| formula | system | functional | vacuum potential energy step change from the unmodified surface, relative to the deep-slab potential [eV] |
|---|---|---|---|
| GaN(10-10), with one NH2 on each top Ga and one H on each top N, after replacing 4.1 NH2 per nm² by F | 0.99 nm² cell | rev-vdW-DF2//r2SCAN+rVV10 | 1.48 |
| initially bare α-Al2O3(1-102), after replacing 0.8 O per nm² by S | 1.22 nm² cell | HSE06//r2SCAN+rVV10 | 0.40 |